Calculated properties

1. initially unpassivated 4H-SiC(11-20) with 22.4 nm⁻² adsorbed H, removal of one surface atom as SiH4(g), 1.07 nm² cell: r²SCAN+rVV10 (remark: not checked against measurements; a rebuilt layer, which a real surface needn't reach; an upper bound) E_rem, lowest value among the sites found, any ligands sourced from the surface 4.01 eV